Calculated properties

| Compound | Case | Method | Remark | Initial-state O 1s binding-energy shift (relative to its element's mean in the defect-free film) [eV] | Initial-state O 1s binding-energy shift (relative to the same atom without the defect) [eV] |
|---|---|---|---|---|---|
| low-density amorphous structure of InGaZnO4 at 5.24 grams per cubic centimetre | O atom (bonded to 2 In, 1 Ga and 1 Zn; 2.68 Å from the defect) at an O vacancy holding one H (charge -1; as H on metal; the missing O was bonded to 2 In, 1 Ga and 1 Zn; nearest metals Zn at 1.8 Å, Ga at 1.9 Å, In at 2.0 Å, In at 2.6 Å and In at 3.8 Å) | DFT-r2SCAN | not checked against measurements; a learned potential made the glass; it may ionize in a larger cell; metals trap two of the electrons, and in HSE06 such forms are almost never as stable as charge +1; without the cell's charged background, about 0.2 eV higher per unit of positive charge; with the core hole its sign may differ | 0.37 | 0.10 |